Computed values

formula, system, theory, Sc–Cl interatomic distance (central atom to ligand) [Å], Sc–O interatomic distance [Å], angle subtended at Sc by two Cl atoms [°], narrowest Cl–Sc–O angle [°], θ_max(Cl–Sc–O) [°]
gaseous ScCl2(OSiMe3), name: dichloro(trimethylsiloxo)scandium, ωB97X-D3(BJ), 2.302, 1.831, 124, 118, 119